Formula, Case, Method, Remark, Defect formation enthalpy with the Fermi energy at midgap [eV], Stable charge state q at midgap EF [e]
CuAu-I Ga₀.₅Al₀.₅As, "Li substitutional on Al, atomically ordered alloy, each species in equilibrium with its pure elemental phase", r2SCAN with HSE06 band edges, not checked against measurements, 1.18, -2